First-principles data

crystal, symmetry, functional, calculated band-gap energy [eV]
CdGeTeO6, P-31m, PBEsol, 0.00